{"compound": "Zr5N2", "space_group": "C2/c, no. 15", "system": "(301) face", "method": "GGA-PBEsol", "electron work function [eV]": 3.1}